DFT results

At the r2SCAN+rVV10 level, the band of the N-C stretch of CH2 bonded to C and N (mixed with the N-C stretch of CH3 bonded to N; one mode per cell) at the reacting site after the step (O)2Hf(NEtMe)2* + H2O → (O)2Hf(NEtMe)(OH)* + HNEtMe (earlier: Hf(NEtMe)4 binds at O-H and loses NEtMe as HNEtMe, then the grafted group loses NEtMe as HNEtMe to another O-H) on a-SiO2 surface at a coverage of 4.1 OH/nm² (lateral cell size 1.5 nm²) (remark: such values missed their lab check in r2SCAN+rVV10; one small patch, and a learned potential made the glass; the product may have lower forms) shows a harmonic frequency of 1159 cm^-1.